A Ga atom (bonded to 5 O; 3.87 Å from the defect) at an O vacancy (charge 0; the missing O was bonded to 3 Ga; nearest metals Ga at 1.7 Å, Ga at 1.9 Å, Ga at 3.1 Å, Ga at 3.2 Å and Ga at 3.7 Å) in Ga₂O₃ in the amorphous state was studied in LAK on r2SCAN geometries (remark: such values missed their lab check; a learned potential made the glass; includes a lasting rearrangement of the glass), where its NQCC C_Q for Ga-71 equals -20.5 MHz.

Within LAK on r2SCAN geometries, a Ga atom (bonded to 5 O; 3.46 Å from the defect) at interstitial H (charge -1; as a hydroxyl; nearest metals Zn at 2.3 Å, Ga at 2.4 Å, Ga at 2.4 Å, In at 2.8 Å and In at 3.2 Å) in amorphous mixed oxide of indium, gallium and zinc in the atomic proportions 1:3:2 (remark: such values missed their lab check; a learned potential made the glass; metals trap two of the electrons, and in HSE06 such forms are almost never as stable as charge +1; includes a lasting rearrangement of the glass) is found to have a NQCC C_Q for Ga-71 of 9.5 MHz.